Simulation summary

transition-state theory on rev-vdW-DF2//r2SCAN+rVV10 predicts that the reaction O-H* + HfI4 → O-HfI3* + HI at a full inhibitor layer of acetic acid (bound by AcOH + OH* → C2H3O2* + H2O; 3.4 per nm²), less one molecule per cell, on amorphous SiO2 with 4.1 OH per 100 Å² of surface (1.45 nm² supercell, gas pressure 10 Pa) (remark: not checked against measurements; an unconfirmed saddle; one patch of a glass that a learned potential made; the separated products may be too high; the slab has a lower form; with estimated vibrations) has a log10 of the site-normalised net rate (s⁻¹) at 150 °C, parallel reactions not considered of 4.0, a log10 of the site-normalised net rate (s⁻¹) at 250 °C, parallel reactions not considered of 3.9 and a log10 of the site-normalised net rate (s⁻¹) at 350 °C, parallel reactions not considered of 3.7.